formula & space group & theory & vib. free energy (50 K) [meV atom⁻¹] & vib. free energy (100 K) [meV atom⁻¹] & vib. free energy (200 K) [meV atom⁻¹] & vib. free energy (298 K) [meV atom⁻¹] & vib. free energy (600 K) [meV atom⁻¹] & vib. free energy (1000 K) [meV atom⁻¹] \\
\hline
orthorhombic Cu3Sn & Cmcm & DFT (r2SCAN) & 24 & 19 & -4 & -38 & -188 & -446 \\